## AlGa3TeSe2S (space group No. 6)
HSE06+D3(BJ) results
bulk elastic modulus: 35 GPa

## TaMo7 (space group No. 123)
HSE06 results
remark: without LO-TO splitting
highest Γ-point phonon frequency: 267 cm⁻¹